With r2SCAN, we obtain for CaLaSn [I4/mmm] a resistivity times mean free path along worst axis of 174 ×10⁻¹⁶ Ω m².
With r2SCAN, we obtain for Heusler Ni2MnSb a reflectance (450 nm) of 48 %, a reflectance (550 nm) of 43 %, a reflectance (633 nm) of 39 % and a reflectance (650 nm) of 40 %.
Calculations on Ba4Sr5Ca3 [P-1] with r2SCAN yield an electrons outside the atoms per formula unit of 0.17.
With r2SCAN, we obtain for La3Cu2Zn2Si4 [Immm] a mean interband ε2 from 800 to 2500 nm of 24.
Calculations on Ti2MnCo3 [Cmmm] with r2SCAN yield a log moment slope with log volume of 1.12 and a hydrostatic bulk modulus of 164 GPa.
Calculations on PuZn3As3 [R-3] with r2SCAN yield a mean Bader basin volume (Pu) of 21.6 Å³, a mean Bader basin volume (Zn) of 15.0 Å³ and a mean Bader basin volume (As) of 28.6 Å³.
Calculations on KZnAs [P6_3/mmc] with r²SCAN+rVV10 yield an elastic constant (C11) of 115 GPa, an elastic constant (C12) of 32.1 GPa, an elastic constant (C13) of 11.0 GPa, an elastic constant (C33) of 45.5 GPa and an elastic constant (C44) of 18.2 GPa.
With r2SCAN, we obtain for LiBaAgS2 [Cmme] a nearest neighbours (Ag–S) of 2.36 Å, a nearest neighbours (Li–S) of 2.54 Å and a nearest neighbours (Ba–S) of 3.21 Å.
Calculations on KSnSb [P6_3mc] with r²SCAN+rVV10 shifted to the HSE06 gap yield a theoretical onset above band gap of 0.57 eV, an onset of direct absorption at 10 per μm of 2.01 eV, a direct absorption at 589 nm of 19 per μm and an efficiency of an ideal solar cell 0.5 μm thick by direct absorption of 19.1 %.
With r2SCAN, we obtain for TaFe2 [P6_3/mmc] (remark: metallic, and in good metals electrons carry most of the heat) a bulk over shear modulus of 1.88, a longitudinal sound speed of 5.26 km/s, a transverse sound speed of 2.93 km/s, a mean sound speed of 3.27 km/s, a Debye temperature of 408 K and a minimum lattice thermal conductivity of 1.1 W/(m K).
Calculations on Ni2IrB [Cmcm] with r2SCAN yield a volume of 10.2 Å³/atom.
With r²SCAN+rVV10, we obtain for TlPmSiS4 [P2_1/m] a nearest neighbours (Si–S) of 2.10 Å, a nearest neighbours (Pm–S) of 2.83 Å and a nearest neighbours (Tl–S) of 3.21 Å.